Calculated properties

diamond cubic silicon, (110) surface plane, H-capped slab of thickness 9.6 Å
functional: HSE06@PBE
computed bandgap: 1.7 eV
measured: bulk Si (diamond structure, Fd-3m): band gap = 1.12 eV

orthorhombic NiGe (Pnma), (010) surface, 3.5 Å film
functional: DFT (PBE)
E_vac − E_F: 4.8 eV

Mo2S3Se (P-3m1), Te_Se center, site fraction 1/6
functional: r²SCAN+D3(BJ)
substitution energy E_sub: 0.9 eV

AlBNP (P3m1)
functional: r²SCAN+rVV10
computed largest eigenvalue gap in the neighborhood of the Fermi level: 0.775 eV
computed electronic gap between occupied and empty levels: 0.775 eV

Y2GeSiO7 (Cm)
functional: DFT (PBEsol)
volumetric mass density: 4.376 g/cm³
mean NN distance: 1.783 Å
unit cell dimension b: 9.043 Å
unit cell dimension c: 4.846 Å
β (conventional cell): 102.0 degrees
mean Y–neighbor distance (6 nearest neighbors): 2.260 Å

lanthanum ditelluride (Pma2), (100) surface plane, thickness t = 11.3 Å
functional: MS2
remark: doubtful: it includes the strain energy of another functional's geometry
specific surface energy: 0.7 J/m²

LiAg2Ge (Fm-3m), (110) surface plane, thickness t = 11.4 Å
functional: DFT (PBE)
electronic density of states near the Fermi level (within about 0.2 eV): 0.218 states/eV per atom

trigonal Cs3Sb2Br9 (P-3m1), Sn substituting for Sb, 1 in 4
functional: PBE+D3(BJ)
remark: doubtful: the moment doesn't fit the electron count, so bands are partly filled on this k-mesh
net spin magnetic moment per cell: 0.779 μ_B
max. atomic spin moment m_s: 0.189 μ_B

delta-hafnium nitride, (001) surface plane, thickness t = 6.7 Å
functional: DFT (PBEsol)
specific surface energy: 1.7 J/m²

CSi3 (P3)
functional: r2SCAN meta-GGA
remark: doubtful: it includes the strain energy of another functional's geometry
formation energy from the elements: 0.2 eV atom⁻¹

La4S5O (Cm), (010) surface plane, thickness t = 6.4 Å
functional: PBE+D3(BJ)
computed bandgap: 2.0 eV

Mn3Ir, (0001)-oriented film, ≈8 Å thick, Mn → Al substitution at the outermost Mn sites
functional: vdW-DF-cx
electronic density of states near the Fermi level (within about 0.2 eV): 0.912 states/eV per atom

In2AlSb3 (I-4m2), (100) surface plane, thickness t = 9.1 Å
functional: WC
remark: doubtful: it includes the strain energy of another functional's geometry
specific surface energy: 0.5 J/m²

Mg3Zn2O5 (C2/m)
functional: DFT (PBE)
remark: doubtful: it includes the strain energy of another functional's geometry
formation energy from the elements: -2.1 eV atom⁻¹

BiSb3Se3Te3 (Pm), nanosheet, layer count 2
functional: HSE06@PBE
remark: doubtful
electron affinity (EA): 4.1 eV

In2SeS (R3m)
functional: PBE+D3(BJ)
unit-cell parameter a: 3.967 Å
unit cell dimension c: 24.47 Å
volumetric mass density: 5.090 g/cm³
mean NN distance: 2.599 Å
mean Se–neighbor distance (3 nearest neighbors): 2.641 Å
mean S–neighbor distance (3 nearest neighbors): 2.556 Å

PtPdGeSi (Pmn21), (100) surface plane, thickness t = 3.6 Å
functional: DFT (PBEsol)
E_vac − E_F: 4.8 eV

ScBiSb2Te6 (Cm), sheet, 2 layers
functional: rVV10
remark: doubtful
harmonic average of the effective mass of holes over crystal directions: 0.825 mₑ

SnSi3 (P-4m2), Vac_Sn⁰ center, periodic cell with 32 atoms
functional: DFT (PBE)
average outward movement of the atoms coordinating the defect site: -0.412 Å
maximum displacement of a host atom from its unrelaxed position: 0.635 Å

zincblende aluminum arsenide
functional: DFT (PBEsol)
highest phonon frequency at q = 0 for the cell used in the calculation: 383.0 cm-1

NiPdSi2 (P21), (100) surface plane, thickness t = 4.5 Å
functional: r2SCAN meta-GGA
E_vac − E_F: 4.8 eV

copper germanide (P-6m2)
functional: DFT (PBEsol)
unit-cell parameter a: 2.688 Å
unit cell dimension c: 8.169 Å

SnMoS4 (P-6m2), In substituting for Sn, 1 in 4
functional: DFT-LDA
substitution energy E_sub: -0.2 eV

Ti2N2O (Cc)
functional: DFT (PBE)
remark: doubtful
CBM effective mass: 1.60 mₑ